With DD-r2SCAN, we obtain for Sr on Hf's site next to interstitial Li in monoclinic HfO2 in P21/c (net spin 1 μB at charge +2 and 0 μB at charge +1) (remark: the host also self-traps holes; from an extrapolated curve; such barriers missed their lab check, and real ones can be far lower) a classical capture barrier from the configuration-coordinate curves (hole capture at charge +1) of 0.04 eV and a Marcus capture barrier (hole capture at charge +1) of 0.05 eV.
With RPBE at r2SCAN's lattice, we obtain for a scandium-on-hafnium substitution adjacent to a carbon-on-oxygen substitution (ScHf–CO) in ordered Hf0.5Zr0.5O2 in Pc (polar orthorhombic phase, alternating Hf and Zr (001) planes, -1 charge state, 3-fold coordinated O site, C1 symmetry) a bond length C-O (at the defect) of 1.525 Å.
With r2SCAN, we obtain for an In atom (bonded to 6 O at 2.10 to 2.30 Å) in a-InZnO (In:Zn = 1:5) (melt-quench model no. 3, without defects) (remark: such values missed their lab check, which had only other elements; a learned potential made the glass) a quadrupole coupling C_Q of ¹¹⁵In of 122 MHz and a field-gradient asymmetry η of 0.76.
With RPBE ΔSCF on r2SCAN+rVV10 geometries, we obtain for a Ru atom (bonded to 4 O) of intact adsorbed RuO4 on clean Pt(111) (surface coverage 0.94 nm⁻²) (remark: not checked against measurements; less sure for a transition metal in a compound) a core-level Ru 3d5/2 binding-energy shift (relative to Ru bonded to 4 O in gaseous RuO4, after adding the adsorbate-free surface's work function) of -6.71 eV.
With HSE06 at r2SCAN's lattice, we obtain for P on In's site in zinc-blende InP in F-43m (charge +1, Td symmetry, local vibrational mode: the highest of 4, mostly of atoms other than the defect's P, 2-fold degenerate, in a phonon gap) (remark: its lab check passed, but had no case like this; the structure changed as it relaxed; the cell may be too small) a harmonic wavenumber (64-site cell, one k-point) of 286 cm-1.
With PBEsol, we obtain for a 6-atom Mn cluster on monolayer MoTe2 (lowest form found, unreacted with the surface) (remark: the same calculation in r2SCAN+rVV10 missed its lab check; an atom lies within the surface; includes the cost of raising sunken adatoms to the surface; rests on an intact structure that is metastable against reacting with the surface; its magnetic state differs between methods) a binding energy per atom against isolated adatoms (positive if bound) of -1.03 eV and an energy to detach one atom as an isolated adatom of -0.78 eV.
Calculations on the reaction Mo((CH3)3CN)2(N(CH3)2)2* → Mo(CH3C(CH2)(CH3)N)((CH3)3CN)(N(CH3)2)2* + H* on Mo(321) precovered with 5.4 Si per nm² (1.67 nm² of surface per periodic cell) with optB88-vdW//rev-vdW-DF2 (remark: the same calculation in rev-vdW-DF2 missed its lab check on clean surfaces' barriers) yield an activation barrier from the adsorbed reactant of 0.76 eV and an energy of the transition state relative to the gas-phase reactant of -2.17 eV.
With HSE06-D3(BJ)//r2SCAN+rVV10, we obtain for the ligand transfer O* + TaF5 → O-TaF4* + F*, which hands F to a top Mg atom (originally bonded to 5 O) on clean MgO(100) (simulation cell with a 1.41 nm² cross-section parallel to the surface) (remark: not checked against measurements; a higher saddle may lie on the way; a lower path may exist; the saddle may be that of another motion) an activation barrier (from the adsorbed state) of 2.74 eV, a transition-state energy (relative to the separated reactants) of -0.72 eV and a reverse barrier of 0.10 eV.
Calculations on the gas-phase dissociative electron attachment e⁻ + AsMe2(NiPr2) → AsMe2 + NiPr2⁻ with PBE0-D3(BJ)//ωB97X-D3(BJ) (remark: not checked against measurements) yield a thermochemical threshold energy at 0 K of 1.61 eV.
Calculations on an intermediate in the gas-phase ligand-exchange reaction RhCl(CO)2 + Ga(CH3)3 → Rh(CH3)(CO)2 + Ga(CH3)2Cl (singlet spin state, old bonds retained alongside the new) with r2SCAN-D4//ωB97X-D3(BJ) (remark: not checked against measurements) yield an enthalpy at 298 K relative to the separated reactants of -137.0 kJ/mol.
Calculations on the reactant complex of the gas-phase reaction Ta(N(CH3)2)5 + SiH3OH → Ta(N(CH3)2)4(OSiH3) + HN(CH3)2 (singlet; second reactant: a molecular model of a lone silanol, in its smallest model; surface modeled: silica) with PBE0-D3(BJ)//ωB97X-D3(BJ) (remark: not checked against measurements) yield an enthalpy at 298 K relative to the separated reactants of -20.2 kJ/mol.
Calculations on dissociation of adsorbed AlBrCl2 into AlBrCl* and Cl* on Al-terminated ZrAl3(110) (D0₂₃ structure) with rev-vdW-DF2 yield a Al-Cl distance in the transition state (breaking bond) of 2.97 Å, a magnitude of the transition state's imaginary frequency (rigid slab) of 79 cm-1, a net Bader charge on the adsorbate in the transition state of -1.45 e and a zero-point correction to the forward barrier of -0.01 eV.
Calculations on the gas-phase protolysis WH2Cp2 + HN(CH3)2 → WH(N(CH3)2)Cp2 + H2 with ωB97X-D3(BJ) yield a reaction entropy at 298 K and 1 bar of -50.1 J/(mol K) and a zero-point contribution to the reaction enthalpy of -22.0 kJ/mol.
Calculations on a chromium-on-aluminum substitution (CrAl) in Y3Al5O12 garnet (lattice site of multiplicity 16 and Wyckoff letter a, bonded to 6 O, bond lengths averaging 1.92 Å) with r2SCAN with HSE06 band edges (remark: less sure for a partly filled d or f shell; a charge may not be stable; an unsure finite-size correction; the carriers may be the host's own; the host's gap may be too narrow; this method missed its lab check) yield a transition level above valence band (+3/+2) of 0.05 eV and a transition level below conduction band (+3/+2) of 6.20 eV.
With BEEF-vdW on rev-vdW-DF2 geometries, we obtain for an ordered monolayer of the sulfonic acid C8H18O3S (R-SO3H → RSO3* + ½ H2, R = octyl) on clean Ni(111) (remark: not checked against measurements; a small difference, which magnifies errors) a reaction energy per added molecule (on going from 3.21 to 3.85 per nm², negative if favourable) of -0.4 eV and a reaction energy per added molecule (on going from 3.85 to 4.81 per nm², negative if favourable) of -1.2 eV.
With PBE0-D3(BJ) on r2SCAN+rVV10 geometries, we obtain for the reaction Ta-N + NH3 → Ta-NH2 + H-N of one molecule with one Ta-N bond in amorphous Ta3N5 (at one 2.08 Å bond picked as typical, with the attacked Ta bonded to 6 N, and the leaving N to 4 Ta at angles of 99°, 103° and 110° to the bond) (remark: a learned potential made the glass; the molecule splits at another bond first; the attacked bond doesn't fully break; the search may have missed a lower form) a calculated gap of the cell at Γ (in the product) of 2.83 eV.